At the RPBE level, S substituting for Rh at the Σ3 (111)[1$\bar{1}$0] symmetric tilt grain boundary in RhAl with the CsCl structure (one solute atom per 0.61 nm²) (remark: not checked against measurements; the solute relaxes over 1 Å off that site) shows an E$_{seg}$ at the most stable segregation site, relative to a substitutional site in bulk RhAl (negative if bound) of -1.55 eV.